[PBE] trigonal Ge2SiC (11-20) surface (P3m1), 5.2 Å thick film (remark: doubtful): density of states N(E) averaged over approximately EF ± 0.2 eV = 0.180 states/eV per atom
[PBE+SOC] W3Ge2Si4 (C2/m): density of states N(E) averaged over approximately EF ± 0.2 eV = 0.116 states/eV per atom
[WC] tetragonal Cu2BaPAs (100) surface (I4mm), 8.2 Å thick film (remark: doubtful): density of states N(E) averaged over approximately EF ± 0.2 eV = 0.445 states/eV per atom
[PBEsol] NiAs-type BiNi (10-10) surface, 10.7 Å thick film (remark: doubtful: the k-mesh, or the interpolation on it, may be too coarse): density of states N(E) averaged over approximately EF ± 0.2 eV = 0.688 states/eV per atom
[revPBE] Ag, (001)-cut slab, thickness ≈ 12 Å, Pt substituted for the outermost Ag: density of states N(E) averaged over approximately EF ± 0.2 eV = 0.617 states/eV per atom
[PW91] SrSnP (P4/nmm), (100) surface, 6.5 Å film: density of states N(E) averaged over approximately EF ± 0.2 eV = 0.240 states/eV per atom
[PBE] tetragonal Ni2YB2C (100) surface (I4/mmm), 7.1 Å thick film: density of states N(E) averaged over approximately EF ± 0.2 eV = 0.506 states/eV per atom
[PBEsol] L12 Ni3Pt (111) surface, 6.3 Å thick film (remark: doubtful): density of states N(E) averaged over approximately EF ± 0.2 eV = 1.870 states/eV per atom
[PBE+rVV10L] orthorhombic TiHfN (100) surface (Pmn2_1), 6.3 Å thick film: density of states N(E) averaged over approximately EF ± 0.2 eV = 1.014 states/eV per atom
[PBEsol] monoclinic Au2Cu (001) surface (C2/c), 11.4 Å thick film: density of states N(E) averaged over approximately EF ± 0.2 eV = 0.321 states/eV per atom
[PBEsol] hexagonal Ni2AsI (11-20) surface (P-6m2), 7.5 Å thick film: density of states N(E) averaged over approximately EF ± 0.2 eV = 0.636 states/eV per atom
[PBE] orthorhombic ordered PtGe0.5Si0.5 (100) surface (Pmn2_1), 5.4 Å thick film: density of states N(E) averaged over approximately EF ± 0.2 eV = 0.439 states/eV per atom
[r2SCAN] C14 Al2Zr (10-10) surface (P6_3/mmc), 4.6 Å thick film: density of states N(E) averaged over approximately EF ± 0.2 eV = 0.809 states/eV per atom
[PBEsol] rhombohedral Sn2PbAu2Mg (11-20) surface (R3m), 9.2 Å thick film (remark: doubtful): density of states N(E) averaged over approximately EF ± 0.2 eV = 0.394 states/eV per atom
[PBEsol] cubic AlBeB (110) surface (F-43m), 5.2 Å thick film: density of states N(E) averaged over approximately EF ± 0.2 eV = 0.258 states/eV per atom
[PBE] Ir2Ni, (0001) film, about 13 Å thick ({111} on the underlying cubic axes), with Rh for the outermost Ir: density of states N(E) averaged over approximately EF ± 0.2 eV = 1.452 states/eV per atom, spin polarization near EF = -21.80 %, largest local magnetic moment (spin contribution) = 0.633 Bohr magnetons
[r2SCAN] RhPd2 (P-3m1), (0001) surface, 20.2 Å film: density of states N(E) averaged over approximately EF ± 0.2 eV = 1.934 states/eV per atom
[PBEsol] hexagonal ordered W0.5Mo0.5N (11-20) surface (P-6m2), 4.3 Å thick film: density of states N(E) averaged over approximately EF ± 0.2 eV = 0.635 states/eV per atom
[PBEsol+D3(BJ)] rhombohedral Bi (11-20) surface, 4.6 Å thick film: density of states N(E) averaged over approximately EF ± 0.2 eV = 0.344 states/eV per atom
[r2SCAN] PrHg2 (P6/mmm), (11-20) surface, 5.1 Å film (remark: not the ground state): density of states N(E) averaged over approximately EF ± 0.2 eV = 1.595 states/eV per atom, spin polarization near EF = 47.04 %, largest local magnetic moment (spin contribution) = 2.549 Bohr magnetons
[r2SCAN] TiW6 (C2/m), (110) surface, 4.3 Å film: density of states N(E) averaged over approximately EF ± 0.2 eV = 0.968 states/eV per atom
[PBEsol] trigonal Pb3Sn2Si3 (11-20) surface (P3m1), 4.4 Å thick film (remark: doubtful): density of states N(E) averaged over approximately EF ± 0.2 eV = 0.345 states/eV per atom
[PBE] monoclinic ScBN2 (001) surface (C2/m), 9.9 Å thick film: density of states N(E) averaged over approximately EF ± 0.2 eV = 0.130 states/eV per atom
[PBE] orthorhombic Al3Ni2Co (100) surface (Cmmm), 8.1 Å thick film: density of states N(E) averaged over approximately EF ± 0.2 eV = 0.443 states/eV per atom